Computed values

compound & symmetry & system & method & remark & axial component of the ⁴⁷Ti hyperfine tensor, (A∥ − a$_{iso}$)/2 [MHz] \\
\hline
4H-SiC & P6$_3$mc & nearest-neighbor Ti$_{\mathrm{Si}}$–Si$_{\mathrm{C}}$ pair, 4H polytype, charge +3, spin 1/2, on the quasi-cubic site of C and the quasi-cubic site of Si, about Cs symmetry, nucleus: Ti with 2 Si at 2.25 to 2.29 Å and 4 C at 2.33 to 2.63 Å, part of the defect and with the most spin & DD-PBE0 on HSE06 geometries & transition-metal guests' couplings missed their lab check; the ground state is unsure; the orbital term is left out, and may be large & 8.28 \\
m-HfO$_2$ & - & nearest-neighbor Ti$_{\mathrm{Hf}}$–Ba$_{\mathrm{Hf}}$ pair, charge -3, spin 1/2, about C1 symmetry, nucleus: Ti with 6 O at 1.83 to 2.24 Å, part of the defect and with the most spin & HSE06 & transition-metal guests' couplings missed their lab check; the orbital term is left out, and may be large & 17.7 \\
rutile TiO$_2$ & - & V$_{\mathrm{O}}$ center, charge 0, spin 1, about C1 symmetry, nucleus: Ti with 6 O at 1.98 to 2.05 Å, 7.52 Å from the atom with the most spin & DD-PBE0 on HSE06 geometries & hardly checked against measurements for such a metal; the orbital term is left out, and may be large & 5.22 \\